HSE06 (relaxed in HSE06) run on N on O's site in amorphous InGaZnO4 of low density (5.53 g/cm³), at an O site originally bonded to Ga at 1.90 Å, In at 2.25 Å, In at 2.25 Å, In at 2.32 Å (remark: a learned potential made the glass; not checked against measurements, and a related check on crystals missed; one site in one model) finished: effective correlation energy U_eff = -0.25 eV
r2SCAN meta-GGA run on near-interface O vacancy in SiO2/4H-SiC(1-100), d = 1.2 Å from interface 2 into a-SiO2, local coordination 2 × Si (remark: one site in one model; the same calculation in HSE06 missed its lab check) finished: effective correlation energy U for defect charge q = +1 = 0.06 eV